With HSE06 + a hydrogenic model with r2SCAN's band mass, we obtain for F incorporated on the N sublattice (F_N) in wurtzite indium nitride (No. 186) (remark: an unsure finite-size correction; this method missed its lab check) a transition level above valence band (+2/+1) of 0.66 eV, a transition level below conduction band (+2/+1) of 0.02 eV, a transition level above valence band (+1/0) of 0.68 eV and a transition level below conduction band (+1/0) of 0.00 eV.